{"compound": "scandium orthoaluminate", "space_group": "R3c", "system": "Pb_Al center, 12.5% Pb doping", "method": "DFT (PBEsol)", "total spin moment ms of the cell [μB]": 1, "maximum site-projected spin moment [μB]": 0.132}
{"compound": "K₃Na₃B₂S₆", "space_group": "P1̄", "system": "neutral V_Na center (8-fold site), 28 atoms/cell", "method": "DFT (PBEsol)", "remark": "doubtful", "total spin moment ms of the cell [μB]": 0.281, "maximum site-projected spin moment [μB]": 0.090}
{"compound": "La₃FeO₆ (lanthanum iron oxide)", "space_group": "R3", "system": "N_O center (next to 1 Fe), 16.7% N doping", "method": "PBEsol+U", "total spin moment ms of the cell [μB]": 4, "maximum site-projected spin moment [μB]": 3.651}
{"compound": "SiSeS", "space_group": "Pban", "system": "As_Se center, substituted fraction x = 1/16", "method": "r²SCAN+D3(BJ)", "total spin moment ms of the cell [μB]": 1, "maximum site-projected spin moment [μB]": 0.288}
{"compound": "Ge₃Si₃N₈", "space_group": "Pm", "system": "neutral V_Ge center (site 3 of 3), 28 atoms/cell", "method": "DFT (PBE)", "total spin moment ms of the cell [μB]": 4, "maximum site-projected spin moment [μB]": 0.685}
{"compound": "ScCdInO₄ (scandium cadmium indium oxide)", "space_group": "R3m", "system": "Pb_In center, substituted fraction x = 1/4", "method": "r2SCAN meta-GGA", "remark": "doubtful", "total spin moment ms of the cell [μB]": 0.125, "maximum site-projected spin moment [μB]": 0.020}
{"compound": "hexagonal yttrium sesquioxide", "space_group": "P3̄m1", "system": "N_O center (6-fold site), 11.1% N doping", "method": "DFT (PBEsol)", "total spin moment ms of the cell [μB]": 1, "maximum site-projected spin moment [μB]": 0.687}
{"compound": "WMoS₂Se₂", "space_group": "P6̄m2", "system": "neutral V_W center, 24 atoms/cell", "method": "vdW-DF-cx", "remark": "doubtful: the moment doesn't fit the electron count, so bands are partly filled on this k-mesh", "total spin moment ms of the cell [μB]": 0.625, "maximum site-projected spin moment [μB]": 0.092}
{"compound": "LiCa₃MgB₃N₆", "space_group": "R3̄m", "system": "O_N center, substituted fraction x = 1/12", "method": "DFT (PBEsol)", "total spin moment ms of the cell [μB]": 0.926, "maximum site-projected spin moment [μB]": 0.059}
{"compound": "gallium monophosphide", "space_group": "C2/m", "system": "neutral Pᵢ center, -1% biaxial strain in the (112̄0) plane, 36-atom supercell", "method": "DFT (PBEsol)", "remark": "doubtful", "total spin moment ms of the cell [μB]": 0.444, "maximum site-projected spin moment [μB]": 0.052}
{"compound": "MgCdS₂O₈", "space_group": "Amm2", "system": "N_O center (site 2 of 4), 6.25% N doping", "method": "PBE+D3", "total spin moment ms of the cell [μB]": 1, "maximum site-projected spin moment [μB]": 0.279}
{"compound": "Sc2GaAlN4", "space_group": "I-4", "system": "Pb substituting for Sc (site 2 of 2), 25% Pb", "method": "DFT (PBE)", "remark": "doubtful", "total spin moment ms of the cell [μB]": 0.180, "maximum site-projected spin moment [μB]": 0.032}
{"compound": "titanium(IV) oxide(B)", "space_group": "C2/m", "system": "N_O center (site 3 of 4), 12.5% N doping", "method": "BLYP", "total spin moment ms of the cell [μB]": 1, "maximum site-projected spin moment [μB]": 0.786}
{"compound": "calcite lutetium orthoborate", "space_group": "R3̄c", "system": "Cl_O center, 16.7% Cl doping", "method": "mBJ", "total spin moment ms of the cell [μB]": 1, "maximum site-projected spin moment [μB]": 0.333}
{"compound": "MgZn₂O₃ (magnesium zinc oxide)", "space_group": "P3m1", "system": "N_O center (next to 3 Mg and 1 Zn), 16.7% N doping", "method": "r2SCAN meta-GGA", "total spin moment ms of the cell [μB]": 0.983}
{"compound": "InAl₂N₃ (indium aluminum nitride)", "space_group": "Cm", "system": "neutral V_N center (site 3 of 6), 36 atoms/cell", "method": "HSE06 hybrid DFT", "remark": "doubtful", "total spin moment ms of the cell [μB]": 0.266, "maximum site-projected spin moment [μB]": 0.038}
{"compound": "lutetium orthotantalate", "space_group": "P2/c", "system": "Ir_Ta center, substituted fraction x = 1/4", "method": "DFT (PBE)", "total spin moment ms of the cell [μB]": 2}
{"compound": "lithium metagermanate", "space_group": "Cmc2₁", "system": "Al_Ge center, substituted fraction x = 1/6", "method": "DFT (PBE)", "total spin moment ms of the cell [μB]": 1, "maximum site-projected spin moment [μB]": 0.308}
{"compound": "GeSi₂", "space_group": "P1", "system": "Co_Si center (site 2 of 8), substituted fraction x = 1/16", "method": "DFT (PBEsol)", "remark": "doubtful", "total spin moment ms of the cell [μB]": 0.091, "maximum site-projected spin moment [μB]": 0.058}
{"compound": "Al4PAs2Sb", "space_group": "Pmm2", "system": "Se substituting for P, 1 in 4", "method": "DFT (PBEsol)", "remark": "doubtful", "total spin moment ms of the cell [μB]": 0.259, "maximum site-projected spin moment [μB]": 0.005}
{"compound": "Zn₂SSe", "space_group": "P4̄m2", "system": "neutral V_Zn center, -0.8% biaxial strain in the (001) plane, 32-atom supercell", "method": "DFT (PBEsol)", "remark": "doubtful: the moment doesn't fit the electron count, so bands are partly filled on this k-mesh", "total spin moment ms of the cell [μB]": 0.759, "maximum site-projected spin moment [μB]": 0.124}
{"compound": "M'-yttrium orthotantalate", "space_group": "P2/c", "system": "Zr_Y center, substituted fraction x = 1/4", "method": "AM05", "remark": "doubtful", "total spin moment ms of the cell [μB]": 0.414, "maximum site-projected spin moment [μB]": 0.145}
{"compound": "Mg3ZnS4", "space_group": "Pm-3m", "system": "Ag substituting for Zn, 1 in 4", "method": "DFT (PBEsol)", "remark": "doubtful", "total spin moment ms of the cell [μB]": 0.405, "maximum site-projected spin moment [μB]": 0.064}
{"compound": "rock-salt lithium hydride", "system": "Co_Li center, substituted fraction x = 1/27", "method": "DFT (PBE)", "total spin moment ms of the cell [μB]": 2, "maximum site-projected spin moment [μB]": 1.485}
{"compound": "chalcopyrite silver gallium disulfide", "space_group": "I4̄2d", "system": "neutral V_Ga center, 32 atoms/cell", "method": "DFT (PBE)", "remark": "doubtful", "total spin moment ms of the cell [μB]": 0.281, "maximum site-projected spin moment [μB]": 0.026}
{"compound": "Zn₃S₂Se", "space_group": "Cm", "system": "neutral V_Zn center (site 5 of 6), 36 atoms/cell", "method": "r2SCAN meta-GGA", "remark": "doubtful: the moment doesn't fit the electron count, so bands are partly filled on this k-mesh", "total spin moment ms of the cell [μB]": 0.729, "maximum site-projected spin moment [μB]": 0.083}
{"compound": "K2O6BrCl", "space_group": "R3m", "system": "Se substituting for Cl, 1 in 4", "method": "DFT-LDA", "total spin moment ms of the cell [μB]": 1, "maximum site-projected spin moment [μB]": 0.264}
{"compound": "willemite-II trisilicon tetranitride", "system": "C_N center, substituted fraction x = 1/16", "method": "r2SCAN meta-GGA", "total spin moment ms of the cell [μB]": 1, "maximum site-projected spin moment [μB]": 0.245}
{"compound": "Al4AsP3", "space_group": "P-43m", "system": "neutral As interstitial, 32-atom cell", "method": "DFT-LDA", "remark": "doubtful: the moment doesn't fit the electron count, so bands are partly filled on this k-mesh", "total spin moment ms of the cell [μB]": 0.790, "maximum site-projected spin moment [μB]": 0.280}
{"compound": "InGa₃Te₄ (indium gallium telluride)", "space_group": "P3m1", "system": "As_Te center (site 1 of 4), 6.25% As doping", "method": "PBE+D3", "remark": "doubtful: the moment doesn't fit the electron count, so bands are partly filled on this k-mesh", "total spin moment ms of the cell [μB]": 0.535, "maximum site-projected spin moment [μB]": 0.064}
{"compound": "spinel cadmium selenochromite", "space_group": "Fd3̄m", "system": "neutral V_Cr center, 28 atoms/cell", "method": "DFT-LDA", "total spin moment ms of the cell [μB]": 18, "maximum site-projected spin moment [μB]": 3.274}
{"compound": "MgZnSe₂ (magnesium zinc selenide)", "space_group": "R3m", "system": "Ag_Zn center, substituted fraction x = 1/7", "method": "DFT (PBEsol)", "remark": "doubtful", "total spin moment ms of the cell [μB]": 0.001, "maximum site-projected spin moment [μB]": 0.000}